DFT results

compound & symmetry & method & bulk modulus [GPa] \\
\hline
LiRhF6 & R-3 & r²SCAN & 22 \\
LiGaS2 & Pna21 & r²SCAN & 47 \\
PdPtCuSn & I-4m2 & r²SCAN & 177 \\
Au8In3Sn & Cm & r²SCAN & 85 \\